Simulation summary

Task: estimate the rev-vdW-DF2 result for NH2N adsorbed on the Ni (111) facet.
Answer: minimum adsorbate–surface N–Ni distance 1.83 angstrom, nitrogen–nitrogen bond length in the adsorbate 1.35 angstrom and N–H bond length in the adsorbate 1.02 angstrom